Calculated properties

crystal	symmetry	case	method	work function [eV]
rhombohedral Co3Zn2Ge2	R-3m	(0001) face, 19.3 Å thick	HSE06 hybrid DFT	4.0